| Compound | Method | Magnetization M [μB per atom] |
|---|---|---|
| t-LaNbO4 | HSE06 | 0.00 |